First-principles data

orthorhombic Ti₃VC₃ (space group Cmcm, No. 63) by PET-MAD-S 1.6 (machine-learned potential) → volume 11.1 Å³/atom